Compound; Symmetry; Method; Real part of the refractive index for E ∥ a at 589 nm; Real part of the refractive index for E ∥ b at 589 nm; Real part of the refractive index for E ∥ c at 589 nm
YBi₂TaO₇; Imma; r²SCAN shifted to the HSE06 gap; 2.45; 2.47; 2.39